Computed values

Crystal; Space group; Case; Method; Remark; Result
RhSi; Pnma; Cu on Rh's site; RPBE; not checked against measurements; "E_f − E_f,min for Cu sites, Rh-rich limit bounded by zero native defect formation energy 2.32 eV; E_f − E_f,min for Cu sites, Si-rich limit bounded by zero native defect formation energy 0.00 eV; defect formation energy relative to the lowest-energy Cu site, with chemical potentials halfway between their extremes 0.00 eV"
nickel disilicide; #225; Cu_Si; RPBE; "not checked against measurements; the real crystal may never be dilute in its defects"; "E_f − E_f,min for Cu sites, Ni-rich limit bounded by zero native defect formation energy 0.00 eV; E_f − E_f,min for Cu sites, Si-rich limit bounded by zero native defect formation energy 0.54 eV; defect formation energy relative to the lowest-energy Cu site, with chemical potentials halfway between their extremes 0.00 eV"
niobium trialuminide; #139; Cu_Nb, Al3Ti-type structure; r2SCAN; not checked against measurements; "E_f − E_f,min for Cu sites, Al-rich limit bounded by zero native defect formation energy 0.00 eV; E_f − E_f,min for Cu sites, Nb-rich limit bounded by zero native defect formation energy 3.13 eV; defect formation energy relative to the lowest-energy Cu site, with chemical potentials halfway between their extremes 0.94 eV"
cobalt disilicide; #225; Cu_Co; RPBE; not checked against measurements; "E_f − E_f,min for Cu sites, Co-rich limit bounded by zero native defect formation energy 0.00 eV; E_f − E_f,min for Cu sites, Si-rich limit bounded by zero native defect formation energy 0.00 eV; defect formation energy relative to the lowest-energy Cu site, with chemical potentials halfway between their extremes 0.00 eV"
tantalum disilicide; #180; Cu_Si; r2SCAN; not checked against measurements; "E_f − E_f,min for Cu sites, Ta-rich limit bounded by zero native defect formation energy 0.00 eV; E_f − E_f,min for Cu sites, Si-rich limit bounded by zero native defect formation energy 1.71 eV; defect formation energy relative to the lowest-energy Cu site, with chemical potentials halfway between their extremes 0.00 eV"
nickel monosilicide; #62; Cu_Si; r2SCAN; not checked against measurements; "E_f − E_f,min for Cu sites, Ni-rich limit bounded by zero native defect formation energy 0.00 eV; E_f − E_f,min for Cu sites, Si-rich limit bounded by zero native defect formation energy 2.57 eV; defect formation energy relative to the lowest-energy Cu site, with chemical potentials halfway between their extremes 0.46 eV"
titanium trialuminide; #139; Cu_Al, Al 2b site, D0_22 structure; r2SCAN; not checked against measurements; "E_f − E_f,min for Cu sites, Al-rich limit bounded by zero native defect formation energy 1.45 eV; E_f − E_f,min for Cu sites, Ti-rich limit bounded by zero native defect formation energy 0.38 eV; defect formation energy relative to the lowest-energy Cu site, with chemical potentials halfway between their extremes 0.38 eV"
Ni2Al3; #164; Cu_Al, 1a sublattice of Al; PBEsol; not checked against measurements; "E_f − E_f,min for Cu sites, Ni-rich limit bounded by zero native defect formation energy 0.93 eV; E_f − E_f,min for Cu sites, Al-rich limit bounded by zero native defect formation energy 2.33 eV; defect formation energy relative to the lowest-energy Cu site, with chemical potentials halfway between their extremes 1.56 eV"
zirconium disilicide; #63; Cu_Si, 4c Si position, closest atom Si at 2.60 Å; RPBE; not checked against measurements; "E_f − E_f,min for Cu sites, Zr-rich limit bounded by zero native defect formation energy 0.02 eV; E_f − E_f,min for Cu sites, Si-rich limit bounded by zero native defect formation energy 0.64 eV; defect formation energy relative to the lowest-energy Cu site, with chemical potentials halfway between their extremes 0.02 eV"
NbSi2; P6222; Cu on Nb's site; r2SCAN; not checked against measurements; "E_f − E_f,min for Cu sites, Nb-rich limit bounded by zero native defect formation energy 4.38 eV; E_f − E_f,min for Cu sites, Si-rich limit bounded by zero native defect formation energy 0.00 eV; defect formation energy relative to the lowest-energy Cu site, with chemical potentials halfway between their extremes 0.98 eV"
CoSi; P213; Cu on Co's site; RPBE; not checked against measurements; "E_f − E_f,min for Cu sites, Co-rich limit bounded by zero native defect formation energy 1.60 eV; E_f − E_f,min for Cu sites, Si-rich limit bounded by zero native defect formation energy 0.00 eV; defect formation energy relative to the lowest-energy Cu site, with chemical potentials halfway between their extremes 0.00 eV"